compound  symmetry  system  method  work function [eV]
NiCu2(01-11) surface  P-3m1, #164  no spin  PBEsol  5.11
NdNiGe2(111) surface  Cmcm, #63  no spin  r2SCAN  4.03
Sc4TaN5  Immm  (105) surface  r²SCAN+rVV10  2.39
ZrAs2(210) surface  Pnma, #62  -  r2SCAN  4.45
Zr2CdAl(103) surface  P4/mmm, #123  -  r2SCAN  3.92
ScB4(001) surface  P4/mbm, #127  -  r²SCAN+rVV10  3.88
HgBiAs(11-20) surface  P3m1, #156  -  r²SCAN+rVV10  4.22
Co4Au5  I4/mmm  (301) surface  r2SCAN  4.95
AuCu3-type YIn3(221) surface  Pm-3m, #221  -  LDA  4.09
Ba3LaIn4  P4/mmm  (110) surface  PBEsol  3.02
Sc2Zn2In  P4/mbm  (210) surface  r2SCAN  4.29
Mo2NiB2(112) surface  Immm, #71  no spin  r2SCAN  4.92
MgRh2Sb(110) surface  Fm-3m, #225  -  r2SCAN  4.24
Tm2Cu2Hg(310) surface  P4/mbm, #127  -  r2SCAN  3.85
Ti2CuGa(311) surface  P4/mmm, #123  -  r2SCAN  3.86
ErAgSn2(212) surface  P4/mmm, #123  -  r²SCAN+rVV10  4.05
Hf2Zr3N4(10-13) surface  P-3m1, #164  -  r2SCAN  2.83
Ta2W3(001) surface  P4/nmm, #129  -  r2SCAN  4.06
Sn5Te6(0001) surface  R-3m, #166  -  r2SCAN  5.08
La2SnSb(101) surface  Cmcm, #63  -  PBEsol  3.52
InHf4N3  P63/mmc  (10-10) surface  LDA  3.59
SrMg4Ag(101) surface  Pmma, #51  -  r2SCAN  3.06
Zr4NiZn  I422  (332) surface, no spin  r2SCAN  3.88
Ta3B4(141) surface  Immm, #71  -  r2SCAN  3.96
Hf4Rh5Ir(010) surface  C2/m, #12  -  r2SCAN  4.32
RbMo3Te3(12-30) surface  P6_3/m, #176  -  r²SCAN+rVV10  3.60
KCd2Ge2(100) surface  I4/mmm, #139  -  r2SCAN  3.59
Cu3RuO6(12-32) surface  R-3, #148  -  r2SCAN  5.92
Pd4Ag7Au(122) surface  P-1, #2  -  r²SCAN+rVV10  4.78
Ru3Ir7(310) surface  C2/m, #12  -  r2SCAN  5.06
Cu3InO6(10-11) surface  R-3, #148  -  r2SCAN  5.44
Ta3Fe3AlSi5  Immm  (100) surface  r2SCAN  4.19